Calculated properties

orthorhombic Zr3HfO8 in Amm2, orthorhombic, -1.5% biaxial strain in the (001) plane
functional: PET-MAD-S 1.6 (machine-learned potential)
volume per atom: 11.0 A^3/atom

rhombohedral CdMgSSe in R3m, rhombohedral
functional: PET-OMat-S (machine-learned potential)
volume per atom: 26.5 A^3/atom

orthorhombic TiZrSn2O6 in Pmm2, orthorhombic, +1.5% uniaxial strain along [010]
functional: DFT-PBEsol
remark: doubtful
electron band mass: 0.32 m₀

hexagonal MoNbS4 in P-6m2, hexagonal
functional: MS2
D(E) averaged from about 0.2 eV below to about 0.2 eV above EF: 0.417 states/eV per atom